| formula | symmetry | case | measured | method | remark | result |
|---|---|---|---|---|---|---|
| monoclinic In₂GeSiO₇ | Cm | - | - | SevenNet-l3i5 (machine-learned potential) | - | frequency of the lowest Γ-point optical mode (negative values denote imaginary frequencies) 96.15 cm^-1 |
| Cs2SnBr3I3 | Fmm2 | +1.2% biaxial strain in the (100) plane | - | GGA-PBE | - | strain-induced change in total energy 0.383 meV per atom; mean in-plane stress (negative in compression) 0.113 GPa |
| monoclinic TiSi₂O₆ | C2 | uniaxial [010] strain of +2%, laterally clamped | - | r2SCAN meta-GGA | doubtful | electron effective mass m* 5.59 m0 |
| trigonal Co₃Cu₄Pt | P3m1 | biaxial ε∥ = +0.8%, (0001) plane | - | GGA-PBEsol | - | volume 11.8 A^3/atom |
| Ga3PAs2 | P3m1 | +1.12% shear strain between [1-100] and [0001] | - | GGA-PBEsol | - | strain-induced change in total energy 0.360 meV per atom; tangential stress 0.466 GPa |
| trigonal In₂S₂Se | P3̄m1 | - | - | PBE+D3(BJ) | - | formation enthalpy -0.36 eV atom⁻¹ |
| orthorhombic Ba₂SrZr₃O₉ | Pmm2 | - | - | HSEsol | - | computed lowest direct bandgap 4.956 eV |
| tetragonal Ba₂RuMnBi₄ | I4̄m2 | biaxial ε∥ = +1%, (001) plane | - | GGA-PBE | doubtful | volume 31.5 A^3/atom |
| NiAs-type chromium monotelluride | - | biaxial ε∥ = +1.2%, (112̄0) plane | unstrained CrTe (B8_1 (NiAs type), P63/mmc): band gap 0 eV (metallic, no gap) | DFT-LDA | - | computed energy gap 0.00 eV |
| rock-salt ScN | Fm-3m | - | Debye temperature 721 K | GGA-PBE | - | aggregate compressional wave velocity VP 9.771 km s⁻¹; speed of sound (shear waves, polycrystal) 6.041 km s⁻¹; Debye temperature from elastic constants 878.1 K |
| hexagonal InNbC₂ | P6₃mc | biaxial ε∥ = -1.5%, (0001) plane | - | GGA-PBEsol | - | cell length a 3.509 Å; c-axis lattice parameter 11.13 Å; theoretical density 6.482 g/cm3; ⟨dNN⟩ 2.041 Å; shortest bond length from In to its first coordination sphere 2.175 Å; longest In–neighbour distance in the first coordination sphere 2.288 Å |
| face-centered cubic palladium | - | - | bulk modulus 181 GPa (fcc, 298 K) | GFN1-xTB (tight binding) | - | incompressibility 150 GPa |